Computed values

Task: estimate the HSE06 (partly with r²SCAN force constants) + T-matrix and Boltzmann transport result for Cd replacing C in 3C-SiC (defects of charge +4, ignoring scattering from mobile carriers) (remark: the same calculation in r2SCAN missed its lab check on dopants that give free carriers; the defect's scattering is probably a little low; from a small supercell, whose images affect the defect strongly; rough, as an atom is too loosely held to be harmonic).
Answer: lattice thermal conductivity at 300 K (1e17 defects/cm³) 529 W/(m K), lattice thermal conductivity at 300 K (1e18 defects/cm³) 511 W/(m K), lattice thermal conductivity at 300 K (1e19 defects/cm³) 417 W/(m K), lattice thermal conductivity at 300 K (1e20 defects/cm³) 182 W/(m K) and lattice thermal conductivity at 300 K (1e21 defects/cm³) 40.6 W/(m K)